Calculated properties

With PBEsol, we obtain for Ti3Nb3Al2C4 (#156) a density of states within about 0.4 eV of the Fermi level of 0.360 states/eV per atom.

With PBE+D3(BJ), we obtain for CdO (cadmium oxide) (#152) (in the HgO lattice) (remark: doubtful) a density of states within about 0.4 eV of the Fermi level of 0.050 states/eV per atom.

Calculations on Ta2Al3C4 (P63/mmc) (at 10 GPa) with SCAN yield a density of states within about 0.4 eV of the Fermi level of 0.124 states/eV per atom.

Calculations on B2NAs (#6) (sheared by +4.5% between the [001] and [010] axes) with AM05 yield a density of states within about 0.4 eV of the Fermi level of 0.122 states/eV per atom.